DFT results

CsNa2Bi [Pmmn] by r²SCAN+rVV10 → energy separation between the two highest valence bands 0.10 eV